{"compound": "orthorhombic YSc3", "space_group": "Imm2, #44", "method": "r2SCAN meta-GGA", "ρλ along the worst axis [×10⁻¹⁶ Ω m²]": 28.7, "current spin polarization [%]": 12}
{"compound": "orthorhombic RhTe5", "space_group": "Cmmm, #65", "method": "r2SCAN+rVV10", "ρλ along the worst axis [×10⁻¹⁶ Ω m²]": 91.3}
{"compound": "tetragonal V2Co2Pt", "space_group": "P4/mbm, #127", "method": "r2SCAN meta-GGA", "ρλ along the worst axis [×10⁻¹⁶ Ω m²]": 38.1}
{"compound": "trigonal BaLaNi2As2", "space_group": "P-3m1, #164", "method": "r2SCAN meta-GGA", "ρλ along the worst axis [×10⁻¹⁶ Ω m²]": 371}
{"compound": "tetragonal Y2Cu4AlGe3", "space_group": "P-4m2, #115", "method": "r2SCAN meta-GGA", "ρλ along the worst axis [×10⁻¹⁶ Ω m²]": 21.9}
{"compound": "monoclinic V2W2Cr", "space_group": "C2/m, #12", "method": "r2SCAN meta-GGA", "ρλ along the worst axis [×10⁻¹⁶ Ω m²]": 11.2}
{"compound": "orthorhombic Zr2NiN", "space_group": "Cmcm, #63", "method": "r2SCAN meta-GGA", "ρλ along the worst axis [×10⁻¹⁶ Ω m²]": 49.6}
{"compound": "tetragonal YIrGa4Al", "space_group": "P4/mmm, #123", "method": "r2SCAN meta-GGA", "ρλ along the worst axis [×10⁻¹⁶ Ω m²]": 23.4}
{"compound": "La4AgGa", "space_group": "P4/mcc", "method": "r2SCAN meta-GGA", "ρλ along the worst axis [×10⁻¹⁶ Ω m²]": 30.8}
{"compound": "hexagonal SrAuSn", "space_group": "P-6m2, #187", "method": "r2SCAN meta-GGA", "ρλ along the worst axis [×10⁻¹⁶ Ω m²]": 33.2}
{"compound": "hexagonal Eu3Rh4Al12", "space_group": "P63/mmc, #194", "method": "r2SCAN meta-GGA", "ρλ along the worst axis [×10⁻¹⁶ Ω m²]": 78.6, "current spin polarization [%]": -29}
{"compound": "Mg8RhIr2", "space_group": "Immm", "method": "r2SCAN meta-GGA", "ρλ along the worst axis [×10⁻¹⁶ Ω m²]": 25.3}
{"compound": "monoclinic CsRh5Te8", "space_group": "C2/m, #12", "method": "r2SCAN+rVV10", "ρλ along the worst axis [×10⁻¹⁶ Ω m²]": 127}
{"compound": "tetragonal Ba2CuOsO6", "space_group": "I4/mmm, #139", "method": "r2SCAN+U", "ρλ along the worst axis [×10⁻¹⁶ Ω m²]": 44.1, "current spin polarization [%]": 30}
{"compound": "trigonal Ba3AgFe2O9", "space_group": "P-3m1, #164", "method": "r2SCAN+U", "ρλ along the worst axis [×10⁻¹⁶ Ω m²]": 181}
{"compound": "monoclinic Na3Mn2PuS6", "space_group": "C2/m, #12", "method": "r2SCAN meta-GGA", "ρλ along the worst axis [×10⁻¹⁶ Ω m²]": 287, "current spin polarization [%]": 100}
{"compound": "hexagonal Mo5Ge3C", "space_group": "P63/mcm, #193", "method": "r2SCAN meta-GGA", "ρλ along the worst axis [×10⁻¹⁶ Ω m²]": 23.3}
{"compound": "orthorhombic TiFe14Ge", "space_group": "Cmmm, #65", "method": "r2SCAN meta-GGA", "ρλ along the worst axis [×10⁻¹⁶ Ω m²]": 17.4, "current spin polarization [%]": 47}
{"compound": "orthorhombic ScHf2Co4Si4", "space_group": "Immm, #71", "method": "r2SCAN meta-GGA", "ρλ along the worst axis [×10⁻¹⁶ Ω m²]": 33.9, "current spin polarization [%]": 10}
{"compound": "tetragonal Hf2PdPt3", "space_group": "P4mm, #99", "method": "r2SCAN meta-GGA", "ρλ along the worst axis [×10⁻¹⁶ Ω m²]": 15.8}
{"compound": "tetragonal RhPt6Sb", "space_group": "P4/mmm, #123", "method": "r2SCAN meta-GGA", "ρλ along the worst axis [×10⁻¹⁶ Ω m²]": 23.2}
{"compound": "monoclinic Rb2LaPaTe4", "space_group": "P2/m, #10", "method": "r2SCAN+rVV10", "ρλ along the worst axis [×10⁻¹⁶ Ω m²]": 887}
{"compound": "NiRhIr4", "space_group": "P4/mmm", "method": "r2SCAN meta-GGA", "ρλ along the worst axis [×10⁻¹⁶ Ω m²]": 6.26}
{"compound": "monoclinic Dy4Ni2InGe4", "space_group": "C2/m, #12", "method": "r2SCAN meta-GGA", "ρλ along the worst axis [×10⁻¹⁶ Ω m²]": 42.4}
{"compound": "Mg5PdZn2", "space_group": "I4/mcm", "method": "r2SCAN meta-GGA", "ρλ along the worst axis [×10⁻¹⁶ Ω m²]": 14.2}
{"compound": "orthorhombic YSn", "space_group": "Pnma, #62", "method": "r2SCAN meta-GGA", "ρλ along the worst axis [×10⁻¹⁶ Ω m²]": 66.0}
{"compound": "tetragonal ThTc2Si2", "space_group": "I4/mmm, #139", "method": "r2SCAN meta-GGA", "ρλ along the worst axis [×10⁻¹⁶ Ω m²]": 12.9}
{"compound": "orthorhombic BaAg2CrSe4", "space_group": "I222, #23", "method": "r2SCAN+rVV10", "ρλ along the worst axis [×10⁻¹⁶ Ω m²]": 316, "current spin polarization [%]": -12}
{"compound": "YCo2Ga", "space_group": "R-3m", "method": "r2SCAN meta-GGA", "ρλ along the worst axis [×10⁻¹⁶ Ω m²]": 21.8, "current spin polarization [%]": 47}
{"compound": "orthorhombic BaNi2Ga3", "space_group": "Cmcm, #63", "method": "r2SCAN meta-GGA", "ρλ along the worst axis [×10⁻¹⁶ Ω m²]": 26.8}
{"compound": "orthorhombic Ni2GaGe2", "space_group": "Pmmn, #59", "method": "r2SCAN meta-GGA", "ρλ along the worst axis [×10⁻¹⁶ Ω m²]": 24.4}
{"compound": "tetragonal Sc9InAl2", "space_group": "P4/mmm, #123", "method": "r2SCAN meta-GGA", "ρλ along the worst axis [×10⁻¹⁶ Ω m²]": 31.1, "current spin polarization [%]": 20}